Simulation summary

When BaSrAuAs in #216 is calculated with r2SCAN, the hole mass (harmonic mean over directions) is 0.243 m_e. When Cd4SbAs3Br4 in #8 is calculated with r2SCAN+D3(BJ) (remark: doubtful: it relaxed to a cell whose proportions differ from the given one's by over 8%), the hole mass (harmonic mean over directions) is 0.936 m_e, the shear modulus (Hill average) is 11.31 GPa, the Young's modulus (Hill average) is 26.98 GPa, the highest zone-centre vibration of the computed cell is 264.8 cm⁻¹, the Poisson's ratio (Hill average) is 0.193 and the longitudinal speed of sound in a polycrystal is 2.414 km/s. When CaZn3S4 in #38 is calculated with r2SCAN (remark: doubtful), the hole mass (harmonic mean over directions) is 0.621 m_e. When ordered K0.5Rb0.5NaCdTe2 in #21 is calculated with vdW-DF-cx, the hole mass (harmonic mean over directions) is 0.292 m_e, the shear modulus (Hill average) is 9.35 GPa, the Young's modulus (Hill average) is 24.25 GPa, the highest zone-centre vibration of the computed cell is 223.9 cm⁻¹, the Poisson's ratio (Hill average) is 0.297 and the longitudinal speed of sound in a polycrystal is 2.689 km/s. We ran PBEsol on Cs2Ag2HfSe4 in #21 (remark: doubtful) and found that its hole mass (harmonic mean over directions) is 0.780 m_e. When ordered Cs0.5Rb0.5ZnSb in #164 is calculated with PBEsol, the hole mass (harmonic mean over directions) is 0.080 m_e, the shear modulus (Hill average) is 18.44 GPa, the Young's modulus (Hill average) is 45.16 GPa, the elastic constant C11 is 75.78 GPa and the elastic constant C12 is 23.92 GPa. When ordered Cd0.6Mg0.4Se0.2Te0.8 in #160 is calculated with LDA, the hole mass (harmonic mean over directions) is 0.239 m_e. When ordered Cd0.75Zn0.25Se0.5Te0.5 in #156 is calculated with PBEsol (remark: doubtful: the gap is so narrow that the bands may be inverted), the hole mass (harmonic mean over directions) is 0.146 m_e. When CaPb4S5 in #71 is calculated with r2SCAN+rVV10, the hole mass (harmonic mean over directions) is 0.222 m_e. When GaB3N4 in #215 is calculated with WC, the hole mass (harmonic mean over directions) is 0.673 m_e. We ran HSE06+D3(BJ) on GeBiSe3 in #162 and found that its hole mass (harmonic mean over directions) is 0.262 m_e, its shear modulus (Hill average) is 17.68 GPa, its Young's modulus (Hill average) is 44.97 GPa, its elastic constant C11 is 81.86 GPa, its elastic constant C12 is 29.20 GPa and its elastic constant C13 is 15.36 GPa. When CdGa4Sb4Se in #160 is calculated with r2SCAN, the hole mass (harmonic mean over directions) is 0.069 m_e. When ordered CsCaBr2.5Cl0.5 in #38 is calculated with PBEsol+D3(BJ) (remark: doubtful), the hole mass (harmonic mean over directions) is 1.496 m_e. We ran TASK on GaAl2BAs4 in R3m and found that its hole mass (harmonic mean over directions) is 0.198 m_e. We ran mTASK on Sr2CaSnTe2Se2 in #10 and found that its hole mass (harmonic mean over directions) is 0.692 m_e. When Sr3Lu4O9 in #146 is calculated with r2SCAN, the hole mass (harmonic mean over directions) is 1.309 m_e and the highest zone-centre vibration of the computed cell is 674.2 cm⁻¹.